DFT results

Ir(111), with a quarter layer of O in fcc hollows (2×2), surface Ir atom (bonded to O and 9 Ir, and to Cl of the adsorbate; 1.2 Å below the adsorbate-free surface's top heavy atom) beside reacted MoOCl4 (split into Cl3MoO (on Ir and O) and Cl (on Ir)), coverage 0.98 per nm² by PBEsol ΔSCF on r2SCAN+rVV10 geometries (remark: its lab check passed, but had no case like this; other products may be lower) => Ir 4f7/2 core-level binding energy relative to EF (calibrated against one experimental peak) 60.74 eV, Ir 4f7/2 CLS relative to the substrate component -0.07 eV